r²SCAN+rVV10 gives Fe2Co (P-3m1) (+1.5% biaxial strain in the (0001) plane) an electronic density of states near the Fermi level (within about 0.2 eV) of 0.363 states/eV per atom, a spin polarisation near the Fermi level of -28.22 % and a max. atomic spin moment ms of 2.974 μ_B.

optB86b-vdW predicts that LaFeCo2 (R-3m, #166) has a net spin moment of 0.92 Bohr magnetons per atom.

vdW-DF-cx predicts that Pt3Si (Pm-3m, #221) has an electronic density of states near the Fermi level (within about 0.2 eV) of 0.362 states/eV per atom and a Fermi velocity averaged over the Fermi surface of 3.282 10⁵ m/s.

r²SCAN+rVV10 predicts that W2IrNiCu2Al2 (P-4m2) has an electronic density of states near the Fermi level (within about 0.2 eV) of 0.725 states/eV per atom.

DFT (PBEsol) predicts that KSr2NSe (P4/mmm, #123) has a c44 of 16.93 GPa, a Poisson's ratio (Voigt–Reuss–Hill average) of 0.227, a vL (polycrystal) of 4.441 km/s, a transverse sound velocity vt of the polycrystalline aggregate of 2.640 km/s and a ΘD (elastic) of 292.2 K.

rVV10 predicts that Mo2PtS6 (C2/m, #12) has a mean bond length between the Mo site and its 6 nearest neighbours of 2.477 Å.

hybrid DFT (HSE06) predicts that LiTcCl6 (C2/m, #12) (remark: doubtful) has a calculated minimum direct band gap of 0.802 eV.

hybrid DFT (HSE06) gives Pd (Fm-3m) an electronic density of states near the Fermi level (within about 0.2 eV) of 1.536 states/eV per atom and a Fermi velocity averaged over the Fermi surface of 3.698 10⁵ m/s.